gaseous HfCl3(NC4H8)⁻, doublet, anion of: trichloro(pyrrolidino)hafnium; ωB97X-D3(BJ); Hirshfeld spin population on the pyrrolidino ligand 0.07